r2SCAN with the gap of HSE06, with independent particles run on Ca2MgWO6 (P21/c) finished: highest principal refractive index n_max (633 nm) = 2.09
r2SCAN with the gap of HSE06, with independent particles run on LiSi2N3 (Cmc21) finished: highest principal refractive index n_max (633 nm) = 1.99